At the transition-state theory on rev-vdW-DF2//r²SCAN+rVV10 level, the reaction MoOCl4 → MoOCl3* + Cl* on aminated (001) surface of monoclinic HfO2 with bridging NH2 and OH densities of 3.8 and 3.8 nm⁻², respectively (1.06 nm² cell, gas at 10 Pa) (remark: this method missed its lab check on sticking probabilities; the saddle may be that of another motion; the slab has a lower form) shows a log10 of the rate constant of the reaction from the adsorbed state in s⁻¹ (250 °C) of 11.6.